Simulation summary

compound, symmetry, method, electron effective mass in the ab plane [m_e], electron mass parallel to the c-axis [m_e]
CdGaAsS, R3m, r2SCAN, 0.073, 0.12